Relaxed structures from a DFT study of CoH(PF3)4 adsorbed on Co/Si-terminated CoSi(100) precovered with 14.1 Si per nm²

They can include metastable forms and reference structures, such as a clean host or a free molecule. Learned potentials proposed many of the starting structures, and made any amorphous part.

A slab (Co65F12HP4Si86), relaxed in rev-vdW-DF2 with the first 64 atoms held:
168
Lattice="12.4992 0 0 0 12.4992 0 0 0 30" pbc="T T F"
Co 0 2.219 6
Co 6.25 2.219 6
Co 3.125 5.344 6
Co 9.374 5.344 6
Co 0 8.469 6
Co 6.25 8.469 6
Co 3.125 11.594 6
Co 9.374 11.594 6
Si 0.983 0 6.055
Si 7.232 0 6.055
Si 4.107 3.125 6.055
Si 10.357 3.125 6.055
Si 0.983 6.25 6.055
Si 7.232 6.25 6.055
Si 4.107 9.374 6.055
Si 10.357 9.374 6.055
Si 4.687 0.58 6.874
Si 10.937 0.58 6.874
Co 2.468 1.562 6.929
Co 8.718 1.562 6.929
Si 1.562 3.704 6.874
Si 7.812 3.704 6.874
Co 5.593 4.687 6.929
Co 11.842 4.687 6.929
Si 4.687 6.829 6.874
Si 10.937 6.829 6.874
Co 2.468 7.812 6.929
Co 8.718 7.812 6.929
Si 1.562 9.954 6.874
Si 7.812 9.954 6.874
Co 5.593 10.937 6.929
Co 11.842 10.937 6.929
Co 4.687 2.468 8.21
Co 10.937 2.468 8.21
Co 1.562 5.593 8.21
Co 7.812 5.593 8.21
Co 4.687 8.718 8.21
Co 10.937 8.718 8.21
Co 1.562 11.842 8.21
Co 7.812 11.842 8.21
Si 0.58 1.562 8.264
Si 6.829 1.562 8.264
Si 3.704 4.687 8.264
Si 9.954 4.687 8.264
Si 0.58 7.812 8.264
Si 6.829 7.812 8.264
Si 3.704 10.937 8.264
Si 9.954 10.937 8.264
Co 5.344 0 9.139
Co 11.594 0 9.139
Si 3.125 0.983 9.084
Si 9.374 0.983 9.084
Co 2.219 3.125 9.139
Co 8.469 3.125 9.139
Si 0 4.107 9.084
Si 6.25 4.107 9.084
Co 5.344 6.25 9.139
Co 11.594 6.25 9.139
Si 3.125 7.232 9.084
Si 9.374 7.232 9.084
Co 2.219 9.374 9.139
Co 8.469 9.374 9.139
Si 0 10.357 9.084
Si 6.25 10.357 9.084
Co 0.017 2.215 10.425
Co 6.252 2.215 10.42
Co 3.108 5.332 10.43
Co 9.388 5.346 10.444
Co 0.018 8.465 10.425
Co 6.253 8.463 10.421
Co 3.107 11.581 10.431
Co 9.389 11.597 10.441
Si 7.252 0 10.483
Si 4.105 3.116 10.466
Si 10.371 3.149 10.482
Si 0.961 6.238 10.505
Si 7.252 6.248 10.487
Si 4.105 9.366 10.466
Si 10.371 9.4 10.48
Si 0.961 12.486 10.506
Si 4.688 0.567 11.266
Si 10.944 0.572 11.313
Co 2.46 1.55 11.34
Co 8.725 1.581 11.32
Si 1.554 3.687 11.302
Si 7.829 3.749 11.268
Co 5.602 4.697 11.322
Si 4.69 6.818 11.266
Si 10.946 6.822 11.313
Co 2.461 7.801 11.341
Co 8.726 7.829 11.323
Si 1.554 9.937 11.304
Si 7.83 9.996 11.267
Co 5.6 10.945 11.323
Co 11.838 4.699 11.41
Co 11.838 10.95 11.409
Co 4.702 2.387 12.618
Co 10.957 2.458 12.588
Si 3.687 4.671 12.638
Co 4.705 8.637 12.618
Co 10.959 8.71 12.582
Si 3.688 10.92 12.642
Si 6.835 1.564 12.677
Co 1.522 5.515 12.703
Co 7.852 5.644 12.74
Si 6.838 7.813 12.682
Co 1.52 11.763 12.708
Co 7.85 11.894 12.722
Si 0.578 1.603 12.758
Si 0.579 7.857 12.759
Si 10.003 4.698 12.875
Si 10.002 10.947 12.875
Si 3.065 0.825 13.433
Si 6.285 3.984 13.405
Si 3.067 7.074 13.432
Si 6.291 10.234 13.406
Si 9.383 1.014 13.489
Co 8.398 3.133 13.471
Si 9.388 7.271 13.492
Co 8.403 9.386 13.47
Co 2.331 3.051 13.583
Si 12.481 3.936 13.643
Co 2.334 9.3 13.587
Co 11.566 0.052 13.743
Co 5.31 6.193 13.698
Co 11.571 6.306 13.741
Si 12.475 10.184 13.652
Co 5.311 12.437 13.696
Si 1.091 6.195 14.924
Si 1.086 12.449 14.927
Si 7.211 0.107 14.984
Si 4.737 1.759 15.001
Si 4.314 4.21 14.978
Si 7.193 6.375 15.011
Si 4.731 8.018 14.999
Si 4.32 10.469 14.991
Si 8.493 4.434 15.289
Si 8.491 10.654 15.32
Si 10.827 1.307 15.625
Si 8.514 2.022 15.637
Si 1.791 3.973 15.642
Si 10.843 7.562 15.623
Si 8.531 8.266 15.641
Si 1.791 10.227 15.641
Si 2.455 1.704 15.75
Si 10.697 5.244 15.716
Si 10.691 11.487 15.72
Si 2.452 7.955 15.751
Si 12.016 3.356 16.009
Si 12.021 9.609 16.037
H 7.601 2.368 18.147
F 6.113 4.821 18.092
F 5.95 12.466 18.1
F 4.521 3.082 18.379
F 8.249 12.052 18.52
F 9.499 4.463 18.837
F 10.4 2.273 18.975
P 5.806 3.648 19.107
P 7.052 0.356 19.169
Co 7.319 2.346 19.638
P 9.231 3.117 19.623
F 5.058 4.507 20.205
F 6.657 11.794 20.273
F 9.97 3.505 20.966
P 6.986 2.263 21.689
F 5.588 1.769 22.218
F 7.099 3.582 22.536
F 7.903 1.341 22.574

A slab (Co65F12HP4Si86), relaxed in rev-vdW-DF2 with the first 64 atoms held:
168
Lattice="12.4992 0 0 0 12.4992 0 0 0 30" pbc="T T F"
Co 0 2.219 6
Co 6.25 2.219 6
Co 3.125 5.344 6
Co 9.374 5.344 6
Co 0 8.469 6
Co 6.25 8.469 6
Co 3.125 11.594 6
Co 9.374 11.594 6
Si 0.983 0 6.055
Si 7.232 0 6.055
Si 4.107 3.125 6.055
Si 10.357 3.125 6.055
Si 0.983 6.25 6.055
Si 7.232 6.25 6.055
Si 4.107 9.374 6.055
Si 10.357 9.374 6.055
Si 4.687 0.58 6.874
Si 10.937 0.58 6.874
Co 2.468 1.562 6.929
Co 8.718 1.562 6.929
Si 1.562 3.704 6.874
Si 7.812 3.704 6.874
Co 5.593 4.687 6.929
Co 11.842 4.687 6.929
Si 4.687 6.829 6.874
Si 10.937 6.829 6.874
Co 2.468 7.812 6.929
Co 8.718 7.812 6.929
Si 1.562 9.954 6.874
Si 7.812 9.954 6.874
Co 5.593 10.937 6.929
Co 11.842 10.937 6.929
Co 4.687 2.468 8.21
Co 10.937 2.468 8.21
Co 1.562 5.593 8.21
Co 7.812 5.593 8.21
Co 4.687 8.718 8.21
Co 10.937 8.718 8.21
Co 1.562 11.842 8.21
Co 7.812 11.842 8.21
Si 0.58 1.562 8.264
Si 6.829 1.562 8.264
Si 3.704 4.687 8.264
Si 9.954 4.687 8.264
Si 0.58 7.812 8.264
Si 6.829 7.812 8.264
Si 3.704 10.937 8.264
Si 9.954 10.937 8.264
Co 5.344 0 9.139
Co 11.594 0 9.139
Si 3.125 0.983 9.084
Si 9.374 0.983 9.084
Co 2.219 3.125 9.139
Co 8.469 3.125 9.139
Si 0 4.107 9.084
Si 6.25 4.107 9.084
Co 5.344 6.25 9.139
Co 11.594 6.25 9.139
Si 3.125 7.232 9.084
Si 9.374 7.232 9.084
Co 2.219 9.374 9.139
Co 8.469 9.374 9.139
Si 0 10.357 9.084
Si 6.25 10.357 9.084
Co 0.018 2.215 10.424
Co 6.253 2.214 10.421
Co 3.107 5.332 10.43
Co 9.388 5.347 10.442
Co 0.018 8.465 10.425
Co 6.252 8.464 10.422
Co 3.107 11.581 10.432
Co 9.389 11.596 10.442
Si 7.253 -0.001 10.485
Si 4.106 3.117 10.464
Si 10.371 3.15 10.481
Si 0.961 6.238 10.505
Si 7.252 6.249 10.486
Si 4.105 9.365 10.468
Si 10.371 9.4 10.481
Si 0.961 12.485 10.506
Si 4.69 0.568 11.265
Si 10.944 0.57 11.313
Co 2.461 1.55 11.339
Co 8.726 1.58 11.321
Si 1.553 3.687 11.301
Si 7.831 3.748 11.268
Co 5.602 4.697 11.322
Si 4.69 6.819 11.267
Si 10.944 6.822 11.313
Co 2.462 7.8 11.34
Co 8.725 7.831 11.322
Si 1.553 9.937 11.304
Si 7.83 9.998 11.268
Co 5.602 10.946 11.324
Co 11.837 4.7 11.41
Co 11.838 10.948 11.41
Co 4.704 2.388 12.616
Co 10.958 2.456 12.583
Si 3.687 4.672 12.634
Co 4.704 8.637 12.624
Co 10.957 8.709 12.585
Si 3.688 10.918 12.641
Si 6.839 1.564 12.68
Co 1.521 5.515 12.704
Co 7.849 5.645 12.732
Si 6.838 7.813 12.683
Co 1.52 11.763 12.711
Co 7.853 11.895 12.729
Si 0.578 1.6 12.757
Si 0.577 7.855 12.758
Si 10.001 4.699 12.878
Si 10.002 10.948 12.877
Si 3.07 0.821 13.426
Si 6.291 3.983 13.405
Si 3.067 7.074 13.434
Si 6.292 10.234 13.406
Si 9.387 1.018 13.494
Co 8.402 3.136 13.471
Si 9.384 7.268 13.492
Co 8.402 9.385 13.472
Co 2.332 3.048 13.58
Si 12.479 3.935 13.637
Co 2.329 9.297 13.583
Co 11.57 0.049 13.746
Co 5.312 6.187 13.698
Co 11.566 6.304 13.745
Si 12.473 10.181 13.655
Co 5.316 12.439 13.694
Si 1.086 6.205 14.924
Si 1.091 12.446 14.933
Si 7.206 0.111 15.001
Si 4.742 1.763 14.989
Si 4.312 4.209 14.971
Si 7.201 6.358 15.007
Si 4.738 8.001 15.007
Si 4.323 10.453 14.982
Si 8.49 4.406 15.32
Si 8.486 10.653 15.323
Si 10.836 1.298 15.631
Si 8.528 2.012 15.641
Si 1.786 3.985 15.626
Si 10.841 7.561 15.624
Si 8.528 8.261 15.639
Si 1.788 10.221 15.633
Si 2.455 1.715 15.734
Si 10.689 5.24 15.726
Si 10.692 11.478 15.716
Si 2.457 7.953 15.755
Si 12.016 3.355 16
Si 12.022 9.605 16.048
F 5.342 0.079 17.966
F 5.984 3.483 18.027
H 3.311 2.184 18.198
F 4.223 5.003 18.498
F 3.169 11.766 18.462
F 0.647 1.539 18.968
P 4.244 0.236 19.098
P 4.872 3.708 19.131
F 1.068 3.861 19.218
Co 3.657 2.128 19.672
P 1.626 2.488 19.766
F 4.865 11.714 20.133
F 5.784 4.432 20.202
F 0.855 2.482 21.147
P 4.094 2.037 21.703
F 5.578 1.776 22.155
F 3.39 0.943 22.586
F 3.796 3.288 22.607

A slab (Co65F12HP4Si86), relaxed in rev-vdW-DF2 with the first 64 atoms held:
168
Lattice="12.4992 0 0 0 12.4992 0 0 0 30" pbc="T T F"
Co 0 2.219 6
Co 6.25 2.219 6
Co 3.125 5.344 6
Co 9.374 5.344 6
Co 0 8.469 6
Co 6.25 8.469 6
Co 3.125 11.594 6
Co 9.374 11.594 6
Si 0.983 0 6.055
Si 7.232 0 6.055
Si 4.107 3.125 6.055
Si 10.357 3.125 6.055
Si 0.983 6.25 6.055
Si 7.232 6.25 6.055
Si 4.107 9.374 6.055
Si 10.357 9.374 6.055
Si 4.687 0.58 6.874
Si 10.937 0.58 6.874
Co 2.468 1.562 6.929
Co 8.718 1.562 6.929
Si 1.562 3.704 6.874
Si 7.812 3.704 6.874
Co 5.593 4.687 6.929
Co 11.842 4.687 6.929
Si 4.687 6.829 6.874
Si 10.937 6.829 6.874
Co 2.468 7.812 6.929
Co 8.718 7.812 6.929
Si 1.562 9.954 6.874
Si 7.812 9.954 6.874
Co 5.593 10.937 6.929
Co 11.842 10.937 6.929
Co 4.687 2.468 8.21
Co 10.937 2.468 8.21
Co 1.562 5.593 8.21
Co 7.812 5.593 8.21
Co 4.687 8.718 8.21
Co 10.937 8.718 8.21
Co 1.562 11.842 8.21
Co 7.812 11.842 8.21
Si 0.58 1.562 8.264
Si 6.829 1.562 8.264
Si 3.704 4.687 8.264
Si 9.954 4.687 8.264
Si 0.58 7.812 8.264
Si 6.829 7.812 8.264
Si 3.704 10.937 8.264
Si 9.954 10.937 8.264
Co 5.344 0 9.139
Co 11.594 0 9.139
Si 3.125 0.983 9.084
Si 9.374 0.983 9.084
Co 2.219 3.125 9.139
Co 8.469 3.125 9.139
Si 0 4.107 9.084
Si 6.25 4.107 9.084
Co 5.344 6.25 9.139
Co 11.594 6.25 9.139
Si 3.125 7.232 9.084
Si 9.374 7.232 9.084
Co 2.219 9.374 9.139
Co 8.469 9.374 9.139
Si 0 10.357 9.084
Si 6.25 10.357 9.084
Co 0.017 2.215 10.425
Co 6.253 2.215 10.42
Co 3.108 5.332 10.43
Co 9.387 5.346 10.444
Co 0.018 8.465 10.425
Co 6.253 8.463 10.421
Co 3.107 11.581 10.431
Co 9.389 11.597 10.441
Si 7.252 0 10.483
Si 4.105 3.117 10.464
Si 10.37 3.149 10.483
Si 0.961 6.238 10.505
Si 7.252 6.248 10.488
Si 4.105 9.366 10.467
Si 10.371 9.4 10.481
Si 0.961 12.486 10.506
Si 4.689 0.567 11.265
Si 10.944 0.572 11.313
Co 2.46 1.551 11.34
Co 8.725 1.581 11.32
Si 1.554 3.687 11.302
Si 7.83 3.749 11.269
Co 5.602 4.697 11.322
Si 4.689 6.818 11.266
Si 10.945 6.822 11.313
Co 2.461 7.801 11.341
Co 8.726 7.829 11.323
Si 1.554 9.937 11.304
Si 7.83 9.996 11.267
Co 5.6 10.945 11.324
Co 11.837 4.699 11.411
Co 11.838 10.949 11.409
Co 4.702 2.386 12.612
Co 10.957 2.457 12.588
Si 3.688 4.671 12.637
Co 4.705 8.635 12.619
Co 10.958 8.71 12.584
Si 3.689 10.92 12.643
Si 6.835 1.564 12.676
Co 1.522 5.515 12.703
Co 7.851 5.643 12.742
Si 6.838 7.813 12.683
Co 1.52 11.763 12.708
Co 7.85 11.894 12.722
Si 0.579 1.602 12.758
Si 0.579 7.857 12.759
Si 10.003 4.698 12.877
Si 10.002 10.947 12.875
Si 3.066 0.825 13.432
Si 6.284 3.982 13.405
Si 3.066 7.075 13.433
Si 6.29 10.234 13.407
Si 9.383 1.013 13.489
Co 8.398 3.132 13.472
Si 9.386 7.271 13.493
Co 8.402 9.386 13.469
Co 2.333 3.051 13.584
Si 12.484 3.936 13.639
Co 2.334 9.301 13.588
Co 11.568 0.05 13.742
Co 5.308 6.191 13.702
Co 11.569 6.307 13.743
Si 12.475 10.184 13.653
Co 5.311 12.442 13.698
Si 1.089 6.197 14.924
Si 1.089 12.45 14.928
Si 7.212 0.11 14.985
Si 4.733 1.771 14.993
Si 4.309 4.217 14.98
Si 7.191 6.375 15.014
Si 4.729 8.021 14.998
Si 4.321 10.474 14.993
Si 8.494 4.435 15.287
Si 8.488 10.655 15.319
Si 10.833 1.307 15.616
Si 8.52 2.022 15.643
Si 1.795 3.978 15.645
Si 10.842 7.566 15.622
Si 8.53 8.266 15.642
Si 1.79 10.228 15.641
Si 10.694 5.248 15.726
Si 10.688 11.488 15.72
Si 2.457 1.707 15.753
Si 2.452 7.956 15.751
Si 12.018 3.36 15.998
Si 12.02 9.612 16.039
F 5.473 3.77 18.042
F 5.801 0.285 18.056
H 7.972 2.254 18.206
F 7.341 5.142 18.54
F 7.923 11.827 18.512
F 10.355 3.715 19.03
F 10.638 1.361 19.082
P 6.935 0.379 19.159
P 6.583 3.9 19.161
Co 7.669 2.229 19.696
P 9.719 2.459 19.751
F 5.72 4.691 20.224
F 6.27 11.917 20.224
F 10.496 2.583 21.122
P 7.261 2.185 21.735
F 5.772 2.021 22.214
F 7.911 1.059 22.621
F 7.651 3.426 22.619

A slab (Co65F12HP4Si86), relaxed in rev-vdW-DF2 with the first 64 atoms held:
168
Lattice="12.4992 0 0 0 12.4992 0 0 0 30" pbc="T T F"
Co 0 2.219 6
Co 6.25 2.219 6
Co 3.125 5.344 6
Co 9.374 5.344 6
Co 0 8.469 6
Co 6.25 8.469 6
Co 3.125 11.594 6
Co 9.374 11.594 6
Si 0.983 0 6.055
Si 7.232 0 6.055
Si 4.107 3.125 6.055
Si 10.357 3.125 6.055
Si 0.983 6.25 6.055
Si 7.232 6.25 6.055
Si 4.107 9.374 6.055
Si 10.357 9.374 6.055
Si 4.687 0.58 6.874
Si 10.937 0.58 6.874
Co 2.468 1.562 6.929
Co 8.718 1.562 6.929
Si 1.562 3.704 6.874
Si 7.812 3.704 6.874
Co 5.593 4.687 6.929
Co 11.842 4.687 6.929
Si 4.687 6.829 6.874
Si 10.937 6.829 6.874
Co 2.468 7.812 6.929
Co 8.718 7.812 6.929
Si 1.562 9.954 6.874
Si 7.812 9.954 6.874
Co 5.593 10.937 6.929
Co 11.842 10.937 6.929
Co 4.687 2.468 8.21
Co 10.937 2.468 8.21
Co 1.562 5.593 8.21
Co 7.812 5.593 8.21
Co 4.687 8.718 8.21
Co 10.937 8.718 8.21
Co 1.562 11.842 8.21
Co 7.812 11.842 8.21
Si 0.58 1.562 8.264
Si 6.829 1.562 8.264
Si 3.704 4.687 8.264
Si 9.954 4.687 8.264
Si 0.58 7.812 8.264
Si 6.829 7.812 8.264
Si 3.704 10.937 8.264
Si 9.954 10.937 8.264
Co 5.344 0 9.139
Co 11.594 0 9.139
Si 3.125 0.983 9.084
Si 9.374 0.983 9.084
Co 2.219 3.125 9.139
Co 8.469 3.125 9.139
Si 0 4.107 9.084
Si 6.25 4.107 9.084
Co 5.344 6.25 9.139
Co 11.594 6.25 9.139
Si 3.125 7.232 9.084
Si 9.374 7.232 9.084
Co 2.219 9.374 9.139
Co 8.469 9.374 9.139
Si 0 10.357 9.084
Si 6.25 10.357 9.084
Co 0.018 2.215 10.425
Co 6.252 2.214 10.422
Co 3.106 5.331 10.432
Co 9.389 5.347 10.442
Co 0.018 8.464 10.424
Co 6.253 8.464 10.421
Co 3.107 11.582 10.43
Co 9.388 11.597 10.442
Si 7.252 -0.001 10.486
Si 4.105 3.116 10.467
Si 10.371 3.15 10.481
Si 0.961 6.236 10.507
Si 7.253 6.249 10.485
Si 4.106 9.366 10.464
Si 10.37 9.399 10.481
Si 0.961 12.487 10.505
Si 4.69 0.569 11.267
Si 10.944 0.572 11.313
Co 2.462 1.55 11.34
Co 8.725 1.581 11.322
Si 1.553 3.687 11.304
Si 7.83 3.748 11.268
Co 5.602 4.696 11.323
Si 4.69 6.817 11.265
Si 10.944 6.82 11.313
Co 2.461 7.8 11.339
Co 8.726 7.83 11.322
Si 1.553 9.936 11.301
Si 7.831 9.998 11.269
Co 5.601 10.946 11.322
Co 11.838 4.699 11.41
Co 11.836 10.949 11.41
Co 4.704 2.389 12.624
Co 10.957 2.459 12.585
Si 3.687 4.668 12.64
Co 4.704 8.638 12.616
Co 10.958 8.706 12.583
Si 3.687 10.921 12.636
Si 6.837 1.564 12.683
Co 1.52 5.513 12.711
Co 7.853 5.645 12.73
Si 6.839 7.814 12.68
Co 1.521 11.764 12.704
Co 7.849 11.895 12.732
Si 0.577 1.605 12.757
Si 0.578 7.849 12.756
Si 10.002 4.698 12.877
Si 10 10.948 12.878
Si 3.067 0.824 13.434
Si 6.292 3.986 13.405
Si 3.07 7.07 13.427
Si 6.29 10.233 13.405
Si 9.384 1.018 13.491
Co 8.402 3.136 13.472
Si 9.387 7.268 13.495
Co 8.401 9.386 13.472
Co 2.328 3.047 13.582
Co 2.332 9.297 13.581
Si 12.479 10.184 13.636
Co 11.566 0.054 13.745
Si 12.472 3.931 13.656
Co 5.316 6.19 13.693
Co 11.57 6.298 13.747
Co 5.312 12.437 13.697
Si 1.091 6.197 14.934
Si 1.086 12.453 14.923
Si 7.201 0.11 15.007
Si 4.737 1.75 15.007
Si 4.323 4.202 14.979
Si 7.204 6.361 15.002
Si 4.742 8.014 14.989
Si 4.315 10.46 14.973
Si 8.486 4.405 15.323
Si 8.489 10.656 15.322
Si 10.84 1.312 15.622
Si 8.527 2.012 15.639
Si 1.787 3.97 15.63
Si 10.834 7.548 15.631
Si 8.525 8.262 15.641
Si 1.783 10.232 15.626
Si 10.693 5.229 15.717
Si 2.456 7.963 15.739
Si 10.688 11.491 15.727
Si 2.455 1.702 15.756
Si 12.014 9.604 15.999
Si 12.022 3.354 16.05
F 5.259 6.244 17.954
F 5.851 9.657 18.075
H 3.209 8.305 18.205
F 3.121 5.364 18.486
F 4.057 11.138 18.547
F 0.557 7.601 18.909
P 4.176 6.368 19.104
P 4.726 9.849 19.172
F 0.911 9.923 19.244
Co 3.537 8.24 19.685
P 1.497 8.548 19.756
F 4.845 5.368 20.13
F 5.615 10.579 20.258
F 0.704 8.475 21.122
P 3.948 8.142 21.721
F 5.433 7.922 22.193
F 3.266 7.017 22.583
F 3.597 9.373 22.635
